{"formula": "In4GaPAs4", "sg": "Imm2, No. 44", "xc": "HISS", "computed min. direct gap [eV]": 1.040}